1. UNpO5 (C2/c): HSE06 calculated E_gap 2.57 eV